Simulation summary

When CuFeO3 (space group R-3) is calculated with r2SCAN+U, the enthalpy of formation is -1.17 eV per atom.

When Os2Al3 (space group I4/mmm) is calculated with r2SCAN meta-GGA, the enthalpy of formation is -0.56 eV per atom.